alpha-AlF3 (01-12), 6-fold coordinated site, reaction Al(NH3)2* + 3 F* → Al vacancy + AlF3(NH3)2(g) at a top Al atom (originally bonded to 6 F), periodic surface cell, 1.92 nm² in area
functional: HSE06-D3(BJ)//r2SCAN+rVV10
remark: not checked against measurements; a state may be metastable
desorption energy of the volatile etch product: 4.49 eV

fluorinated m-HfO2(-111) with 18.3 F/nm², reaction Hf(NH2)4* → Hf vacancy + Hf(NH2)4(g) at a top Hf atom (originally bonded to 6 F; already out on the surface, 6.3 Å from its lattice site), rebuilt surface geometry, in-plane cell area 1.31 nm²
functional: rev-vdW-DF2//r2SCAN+rVV10
remark: not checked against measurements; the surface has many rebuilt forms, and lower ones may exist; the surface is metastable, as it has a lower form
desorption energy of the volatile etch product: 3.45 eV

MnCl2(10-14) facet, reaction Mn(PF3)2* + 2 Cl* → Mn vacancy + MnCl2(PF3)2(g) at a top Mn atom (originally bonded to 5 Cl), periodic surface cell, 1.58 nm² in area
functional: ωB97M-V//r2SCAN+rVV10
remark: not checked against measurements; a state may be metastable
desorption energy of the volatile etch product: 2.47 eV

non-crystalline GaF3, reaction Ga(NH3)2* + 3 F* → Ga vacancy + GaF3(NH3)2(g) at a top Ga atom (originally bonded to 5 F), periodic surface cell, 1.39 nm² in area
functional: ωB97M-V//r2SCAN+rVV10
remark: not checked against measurements; one site of one small amorphous model
desorption energy of the volatile etch product: 3.78 eV

amorphous ZrF4, reaction ZrH3* + F* → Zr vacancy + ZrH3F(g) at a top Zr atom (originally bonded to 6 F), 1.39 nm² cell
functional: ωB97M-V//r2SCAN+rVV10
remark: not checked against measurements; one site of one small amorphous model
desorption energy of the volatile etch product: 3.73 eV